First-principles data

DFT (r2SCAN) predicts that a Ga atom (with a share of the trapped electrons; neighbours O at 1.96, 1.97 and 1.97 Å; nearest metal Zn at 2.66 Å; 1.22 Å from the defect) at an O vacancy (charge 0; the missing O was bonded to 2 Ga and 2 Zn; nearest metals Ga at 1.2 Å, Zn at 1.8 Å, Zn at 1.9 Å, Ga at 2.6 Å and Ga at 2.9 Å) in reduced-density amorphous InGaZnO$_4$ (ρ = 5.53 g cm⁻³) (remark: not checked against measurements; a learned potential made the glass; with the core hole its sign may differ) has a Ga 1s binding energy shift in the initial-state approximation, relative to the Ga mean in the pristine film of 0.81 eV and a ΔE$_B$(Ga 1s, initial state) with respect to the same site in the defect-free cell of 0.30 eV.
transition-state theory on RPBE with r²SCAN+rVV10's prefactor gives a single Si adatom on the Cu(100) surface (remark: the same calculation in r2SCAN+rVV10 missed its lab check on barriers; the prefactor is assumed, and may be tenfold off) a surface exchange rate per path for the adatom at 25 °C of 35000 s⁻¹, a surface exchange rate per path for the adatom at 100 °C of 1.6e+06 s⁻¹, a surface exchange rate per path for the adatom at 250 °C of 1.3e+08 s⁻¹ and a surface exchange rate per path for the adatom at 400 °C of 1.5e+09 s⁻¹.
scalar-relativistic MP2 gives a pair of neutral N and Ne atoms in vacuum (lowest electronic state found, relative to the separate atoms) (remark: not checked against measurements) an interatomic potential at 1.3 Å of 6.322 eV, an interatomic potential at 1.4 Å of 5.245 eV, an interatomic potential at 1.5 Å of 4.238 eV, an interatomic potential at 1.6 Å of 2.920 eV, an interatomic potential at 1.8 Å of 1.363 eV and an interatomic potential at 2 Å of 0.621 eV.
r²SCAN+rVV10 gives the reaction Cl* → Cl(g) (desorption of a radical) at a surface C atom on otherwise H-terminated 4H-SiC(000$\bar{1}$) (a neighbouring C bears H, 0.98 nm² cell) a length of the C-Cl bond before it breaks of 1.84 Å.
LAK gives Mo on Si's site in a stack of amorphous SiO2 between Mo(110) electrodes with 1.8 more O per nm² (2.4 Å from the electrode's outer plane at interface 1, at a site bonded to 4 O, 8.9×10¹³ per cm²) (remark: one site in one model; includes another atom's leaving its site) a number of electrons transferred from the defect to the electrode (Bader) of -0.79 and a molybdenum Bader charge of 1.31 e.
rev-vdW-DF2 predicts that the reaction Ru(dmbd)(CO)3* → Ru(CH3C(CH)C(CH2)CH3)(CO)3* + H* on Ru(0001) precovered with 5.0 O per nm² (1.59 nm² cell, dmbd: 2,3-dimethylbutadiene) (remark: this method missed its lab check on clean surfaces' barriers; it binds differently on the clean surface) has a change in apparent activation energy relative to the clean surface, both measured from the gas phase of 1.45 eV.
hybrid DFT (HSE06) gives the point defect H$_{\mathrm{i}}$ in HfO$_2$ [#29] (charge 0, spin 1/2, about C1 symmetry) (remark: this charge is never the stable one; the electron may be partly the host's own) a combined contribution of all hydrogen atoms to the net spin magnetisation of 0.28 electrons, a combined contribution of all hafnium atoms to the net spin magnetisation of 0.39 electrons and a combined contribution of all oxygen atoms to the net spin magnetisation of 0.33 electrons.
a mean-field microkinetic model on RPBE//rev-vdW-DF2 (worse than guessing on published processes) predicts that thermal molybdenum ALD on Mo(110) with allyl(cyclopentadienyl)molybdenum dicarbonyl followed by O$_2$ (doses: 10 Pa for 2 s then 100 Pa for 10 s, with 5 s purges) (remark: this model missed its lab check; the precursor already loosens a ligand as it lands; the model has no sink for the precursor's carbon, so any that stays limits growth; saturation is unsure, as dense layers rebuild the surface) has a lower limit of the ALD temperature window (scanned from 50 to 400 °C) of 325 °C.
binary-encounter-Bethe (BEB) theory on Hartree-Fock orbitals with an ωB97M-V threshold gives gaseous TiCpMe3 (name: (cyclopentadienyl)trimethyltitanium) (remark: not checked against measurements; Hartree-Fock's electronic state may differ from DFT's) a total electron impact ionisation cross-section at 70 eV of 23.3 Å², a total electron impact ionisation cross-section at 100 eV of 22.6 Å², a total electron impact ionisation cross-section at 200 eV of 17.9 Å², a total electron impact ionisation cross-section at 500 eV of 10.5 Å² and a total electron impact ionisation cross-section at 1000 eV of 6.37 Å².
DFT (PBEsol) gives P on graphene (one adsorbed atom) (remark: the same calculation in r2SCAN+rVV10 missed its lab check on barriers; functionals disagree on its spin) an E$_a$ for hopping along the fast-diffusion direction of 0.339 eV.
r²SCAN+rVV10 gives the H$_2$S adsorption complex on fully NH-terminated TiN(111), the NH sitting in the following N layer positions (coverage 1.08 per nm², intact) (remark: an idealized termination) a net atoms-in-molecules (Bader) charge on the adsorbate of -0.01 e and a ΔWF on adsorption of 0.46 eV.
ωB97M-V/SMD//B3LYP-D4 gives Ga–As bond oxidation in GaCl$_2$(H$_2$O)-AsH$_2$ (GaAs cluster model) by aqueous Br$_2$ (3 further explicit waters, etchant at 1 mol/L, multistep oxidation) (remark: this method missed its lab check; includes the metal's uptake of water; the metal may hold too few waters) an electronic energy of the pre-reaction complex with respect to the separated reactants of -51.5 kJ mol⁻¹, an electronic energy of the first transition state relative to the separated reactants (As-Br forms and Br-Br breaks) of -46.5 kJ/mol, an electronic energy of the first intermediate relative to the separated reactants (with the bond whole and no new group other than water on the metal after the oxidant has split) of -186.7 kJ/mol, an electronic energy of the second transition state relative to the separated reactants (As-O forms, As-Br breaks and H transfer) of -83.1 kJ/mol, an electronic energy of the second intermediate relative to the separated reactants (with the bond whole and no new group other than water on the metal after the oxidant has split) of -205.3 kJ/mol and an electronic energy of the third intermediate relative to the separated reactants (with the bond whole and no new group other than water on the metal after the oxidant has split) of -207.5 kJ/mol.